Simulation summary

RPBE//rev-vdW-DF2 predicts that the reaction Ni(EtCp)2* → Ni(EtCp)* + (EtCp)* on Al/Ni-terminated NiAl(110) precovered with 21.9 Ni per nm² (1.64 nm² cell) (remark: the program warned about an electronic state; may include the slab's own magnetism; the path may rise further; only an estimate, as no saddle converged) has a forward activation barrier from the adsorbed reactant of 1.46 eV.

RPBE//rev-vdW-DF2 gives the reaction SiH3CH3* → CH3* + SiH3* on the Ni/Si termination of NiSi(111) precovered by Cl at 6.9 per nm² (1.16 nm² cell) (remark: the barrier may be too high, as the path starts above the reactants' lowest state; the saddle has no imaginary mode on a rigid slab; the layer rearranges into a higher form than its reference, and a lower one may exist; the reactant is unbound in this method, so this means little) a forward activation barrier from the adsorbed reactant of 2.43 eV.

RPBE//rev-vdW-DF2 gives the decomposition of *HCOOH to *HCO and *OH on CO-modified Ir(111) (CO coverage 3.9 nm⁻²) (1.03 nm² cell) (remark: the reactant is unbound in this method, so this means little) a forward activation barrier from the adsorbed reactant of 0.79 eV.

r2SCAN+rVV10//rev-vdW-DF2 predicts that the reaction MoH2(EtCp)2* → MoH2(cyclo[C(CH2CH2)CHCHCHCH])(EtCp)* + H* on Mo(110) (remark: the same calculation in rev-vdW-DF2 missed its lab check; an adsorbate's ring lies on the surface, and has nearly left its metal; it probably has a faster way to split) has a forward activation barrier from the adsorbed reactant of 0.72 eV.

RPBE//rev-vdW-DF2 gives the reaction H2O* → OH* + H* on Ru(10-15) precovered with 2.4 Me-amd per nm² (1.69 nm² cell, Me-amd: N,N'-dimethylacetamidinate) a forward activation barrier from the adsorbed reactant of 0.54 eV and an E_a,rev (from separately adsorbed products) of 0.95 eV.

RPBE//rev-vdW-DF2 predicts that the reaction Ru(chd)(CO)* → Ru(chd)* + CO* on Al/Ru-terminated RuAl(110) (chd: 1,3-cyclohexadiene) has a forward activation barrier from the adsorbed reactant of 0.25 eV.

rev-vdW-DF2 predicts that the reaction Al(dmap)(CH3)2* → Al(dmap)(CH3)* + CH3* on Al/Cu-terminated η2-CuAl(001) (axes b < c < a) (dmap: 1-dimethylamino-2-propoxide) (remark: this method missed its lab check) has a forward activation barrier from the adsorbed reactant of 0.43 eV and an E_TS relative to the gas-phase reactant of -1.48 eV.

rev-vdW-DF2 predicts that the reaction Hf(NH3)(Cp)* → Hf(NH3)* + (Cp)* on Hf/N-terminated HfN(100) (remark: this method missed its lab check; only an estimate, as no saddle converged) has a forward activation barrier from the adsorbed reactant of 1.87 eV.

RPBE//rev-vdW-DF2 predicts that the reaction N2H4* → 2 NH2* on Rh(111) precovered with 1.9 (MeCp) per nm² (1.57 nm² cell) has a forward activation barrier from the adsorbed reactant of 0.57 eV and an E_a,rev (from separately adsorbed products) of 1.87 eV.

rev-vdW-DF2 gives CH3Br(ad) → CH3(ad) + Br(ad) on β-Mo2N(001) (Mo/N-terminated) (remark: this method missed its lab check; a structure isn't fully relaxed) a forward activation barrier from the adsorbed reactant of 0.32 eV and an E_TS relative to the gas-phase reactant of -0.54 eV.

rev-vdW-DF2 gives Al(N(CH3)2)F2(ad) dissociation to AlF2(ad) + N(CH3)2(ad) over Ni2Al3(10-11) (Al termination) (remark: this method missed its lab check; the barrier may be far too high, as the path may not begin at the reactant's lowest pose) a forward activation barrier from the adsorbed reactant of 1.07 eV and an E_TS relative to the gas-phase reactant of -1.83 eV.

rev-vdW-DF2 gives SiH2Cl2* → SiHCl2* + H* on Cl-precovered, Si-terminated TaSi2(10-12) (9.2 Cl/nm²) (1.53 nm² cell) (remark: this method missed its lab check on clean surfaces' barriers; the surface itself rearranges; the layer rearranges into a lower form than its reference; it may split as it lands; the layer has a lower arrangement that the search missed; the barrier may be too high, as the path starts above the reactants' lowest state; counts from the reactant's rearranged layer; the top may be too high, as its layer is in a higher form than the reactant's; may include a further rebuilding of the surface; the layer is metastable) a forward activation barrier from the adsorbed reactant of 2.43 eV.

r2SCAN+rVV10//rev-vdW-DF2 gives CH3C(CH2)CH3* → CH3C(CH)CH3* + H* on the Si-terminated Mo5Si3(110) surface (remark: the same calculation in rev-vdW-DF2 missed its lab check) a forward activation barrier from the adsorbed reactant of 0.78 eV and an E_TS relative to the gas-phase reactant of -0.71 eV.

optB88-vdW//rev-vdW-DF2 gives the surface reaction SiCl2I_ads → SiCl2_ads + I_ads on CoSi2(110), Co/Si termination (remark: the same calculation in rev-vdW-DF2 missed its lab check) a forward activation barrier from the adsorbed reactant of 0.09 eV.

rev-vdW-DF2 predicts that the surface reaction SiCl4* → SiCl3* + Cl* on nickel-terminated δ-Ni2Si(100) (axes b < a < c) precovered with 15.3 silicon atoms/nm² (1.05 nm² cell) (remark: this method missed its lab check on clean surfaces' barriers) has a forward activation barrier from the adsorbed reactant of 0.68 eV, an E_a,rev (from separately adsorbed products) of 1.58 eV and an E_TS relative to the gas-phase reactant of 0.21 eV.

r2SCAN+rVV10//rev-vdW-DF2 predicts that the reaction CH2OH* → CHOH* + H* on Al-terminated D023-ZrAl3(110) (remark: the same calculation in rev-vdW-DF2 missed its lab check) has a forward activation barrier from the adsorbed reactant of 1.53 eV.